Crystal & Space group & Case & Functional & Result \\
\hline
orthorhombic calcium magnesium oxide (CaMg$_{3}$O$_{4}$) & No. 65 & - & r2SCAN & rms displacement along one axis at 0 K (Ca) 0.041 Å; rms displacement along one axis at 0 K (Mg) 0.050 Å; rms displacement along one axis at 0 K (O) 0.054 Å \\
trigonal Al$_{2}$Mg$_{2}$Te$_{2}$S$_{3}$ & No. 164 & electrons & r2SCAN with spin–orbit coupling & highest power factor over relaxation time (300 K) 13 ×10¹⁰ W/(m K² s); highest power factor over relaxation time (600 K) 33 ×10¹⁰ W/(m K² s); highest power factor over relaxation time (900 K) 60 ×10¹⁰ W/(m K² s) \\